First-principles data

SnPS3, sheet
functional: GGA-PBEsol
lattice constant a: 6.515 Å
height between the outermost atoms: 3.316 Å

Nb7Mo5 in Cmmm, neutral Mo vacancy (next to 8 Nb), 24-atom cell, Mo-rich
functional: PET-MAD-S 1.6 (machine-learned potential)
formation energy: 2.5 eV

Ca₂IrCuN in P4/mmm, no. 123, Ru_Ir, 1 in 6
functional: GGA-PBEsol
substitution energy: 0.6 eV

CaHfSiO₅ in C2/c, no. 15
functional: HSE
lattice constant a: 6.779 Å
lattice constant b: 8.895 Å
lattice constant c: 7.399 Å

BaPdAs in P-6m2, no. 187, (11-20) surface plane, 10.8 Å film
functional: r²SCAN
work function: 3.3 eV

Mg4STe3 in Pmn21, Sb substituting for Mg (site 3 of 3), 1 in 16
functional: r²SCAN
net spin moment of the cell: 1 μB
largest spin moment on one atom: 0.397 μB

HfV₆P₄ in P-6m2, no. 187, Hf_V (q = 0) (4-fold site), 33-atom cell, from the pure elements
functional: r²SCAN
formation energy: 1.2 eV

cubic LaMn₇O₁₂, Co_Mn (4-fold site), 1 in 14
functional: HSE03
remark: doubtful: the run may have ended in a false, metastable or unconverged electronic or spin state
net spin moment of the cell: 52 μB
largest spin moment on one atom: 3.643 μB